First-principles data

With DFT-LDA, we obtain for MgHg3SeTe3 (Pmm2) (remark: doubtful: it includes the strain energy of another functional's geometry) a ΔHf of -0.32 eV per atom.
Calculations on CaGe (Cmcm) ((001) plane strained biaxially by +3%) with r²SCAN (remark: without LO-TO splitting) yield a highest-frequency Γ mode without LO–TO splitting of 212 1/cm.